Simulation summary

Calculations on tetragonal LaZn$_{3}$Si(100) (I4mm) (4.2 Å film) with r²SCAN+SOC yield a density of states within about 0.2 eV of the Fermi level of 0.582 states/eV per atom.
With DFT (r2SCAN), we obtain for Cl substituting for O in CmO2 (Fm-3m) (1 in 16) (remark: doubtful) a density of states within about 0.4 eV of the Fermi level of 0.577 states/eV per atom and a spin polarisation near the Fermi level of 100 %.